{"compound": "AlNi electrode on amorphous Al2O3", "method": "r²SCAN", "remark": "a learned potential made the glass", "work function of the parted electrode [eV]": 4.272, "unrelaxed work of separation [J/m²]": 1.439}
{"compound": "NbOs electrode on amorphous Al2O3", "method": "r²SCAN", "remark": "a learned potential made the glass", "work function of the parted electrode [eV]": 3.866, "unrelaxed work of separation [J/m²]": 2.633}
{"compound": "Cd on amorphous HfSiO4", "method": "r²SCAN", "remark": "a learned potential made the glass", "work function of the parted electrode [eV]": 3.826, "unrelaxed work of separation [J/m²]": 0.290}
{"compound": "largely disordered NbSc electrode on amorphous HfSiO4, with 4.5 interfacial O atoms per nm²", "method": "r²SCAN", "remark": "a learned potential made the glass", "work function of the parted electrode [eV]": 3.140}
{"compound": "largely disordered Ni3Tl on amorphous HfO2 with 2 O/nm² between them", "method": "r²SCAN", "remark": "a learned potential made the glass", "work function of the parted electrode [eV]": 4.508, "unrelaxed work of separation [J/m²]": 1.627}
{"compound": "Cu3Mg electrode on amorphous ZrO2", "method": "r²SCAN", "remark": "a learned potential made the glass", "work function of the parted electrode [eV]": 3.575, "unrelaxed work of separation [J/m²]": 2.131}
{"compound": "crystalline Pt on amorphous Al2O3 with 2 O/nm² between them", "method": "r²SCAN", "remark": "a learned potential made the glass", "work function of the parted electrode [eV]": 5.984, "unrelaxed work of separation [J/m²]": 1.211}
{"compound": "crystalline Pt3Ni electrode on amorphous HfSiO4", "method": "r²SCAN", "remark": "a learned potential made the glass", "work function of the parted electrode [eV]": 5.579, "unrelaxed work of separation [J/m²]": 0.809}
{"compound": "crystalline Ni3Ta on amorphous Al2O3", "method": "r²SCAN", "remark": "a learned potential made the glass", "work function of the parted electrode [eV]": 4.366, "unrelaxed work of separation [J/m²]": 2.826}
{"compound": "AgZr electrode on amorphous Al2O3", "method": "r²SCAN", "remark": "a learned potential made the glass", "work function of the parted electrode [eV]": 3.666, "unrelaxed work of separation [J/m²]": 1.732}
{"compound": "crystalline HfNb electrode on amorphous HfO2, with 2 interfacial O atoms per nm²", "method": "r²SCAN", "remark": "a learned potential made the glass", "work function of the parted electrode [eV]": 4.235, "unrelaxed work of separation [J/m²]": 3.720}
{"compound": "largely disordered PbZr electrode on amorphous HfO2, with 2 interfacial O atoms per nm²", "method": "r²SCAN", "remark": "a learned potential made the glass", "work function of the parted electrode [eV]": 4.028, "unrelaxed work of separation [J/m²]": 2.634}
{"compound": "crystalline Ru electrode on amorphous Al2O3, with 4.5 interfacial O atoms per nm²", "method": "r²SCAN", "remark": "a learned potential made the glass", "work function of the parted electrode [eV]": 5.707, "unrelaxed work of separation [J/m²]": 1.559}
{"compound": "crystalline Pt3Tc electrode on amorphous Al2O3, with 2 interfacial O atoms per nm²", "method": "r²SCAN", "remark": "a learned potential made the glass", "work function of the parted electrode [eV]": 5.750, "unrelaxed work of separation [J/m²]": 1.632}
{"compound": "Sc3Pd on amorphous ZrO2", "method": "r²SCAN", "remark": "a learned potential made the glass", "work function of the parted electrode [eV]": 3.168, "unrelaxed work of separation [J/m²]": 4.470}
{"compound": "crystalline Ni electrode on amorphous HfO2, with 2 interfacial O atoms per nm²", "method": "r²SCAN", "remark": "a learned potential made the glass", "work function of the parted electrode [eV]": 5.442, "unrelaxed work of separation [J/m²]": 1.898}
{"compound": "HfZr electrode on amorphous HfO2", "method": "r²SCAN", "remark": "a learned potential made the glass", "work function of the parted electrode [eV]": 3.447, "unrelaxed work of separation [J/m²]": 4.101}
{"compound": "largely disordered Ca3Lu on amorphous ZrO2 with 7 O/nm² between them", "method": "r²SCAN", "remark": "a learned potential made the glass", "work function of the parted electrode [eV]": 3.258}
{"compound": "largely disordered AgLa on amorphous Al2O3 with 2 O/nm² between them", "method": "r²SCAN", "remark": "a learned potential made the glass", "work function of the parted electrode [eV]": 2.727, "unrelaxed work of separation [J/m²]": 3.041}
{"compound": "crystalline HfNbN2 electrode on amorphous Al2O3", "method": "r²SCAN", "remark": "a learned potential made the glass", "work function of the parted electrode [eV]": 4.565, "unrelaxed work of separation [J/m²]": 0.899}
{"compound": "Zr3Ni electrode on amorphous ZrO2", "method": "r²SCAN", "remark": "a learned potential made the glass", "work function of the parted electrode [eV]": 3.517, "unrelaxed work of separation [J/m²]": 3.927}
{"compound": "crystalline MoScN2 electrode on amorphous HfO2", "method": "r²SCAN", "remark": "a learned potential made the glass", "work function of the parted electrode [eV]": 2.678, "unrelaxed work of separation [J/m²]": 1.999}
{"compound": "largely disordered Lu3Ca electrode on amorphous HfO2", "method": "r²SCAN", "remark": "a learned potential made the glass", "work function of the parted electrode [eV]": 2.956, "unrelaxed work of separation [J/m²]": 4.666}
{"compound": "crystalline Os3Ta electrode on amorphous HfSiO4", "method": "r²SCAN", "remark": "a learned potential made the glass", "work function of the parted electrode [eV]": 4.662, "unrelaxed work of separation [J/m²]": 2.152}